First-principles data

At the r2SCAN meta-GGA level, Na2NiCoO4 (C2/c) shows a shear modulus of 91 GPa and a Young's modulus of 228 GPa. According to r2SCAN meta-GGA, the (11-20) surface of D019 Fe3Ge (P63/mmc) has a work function of 4.20 eV.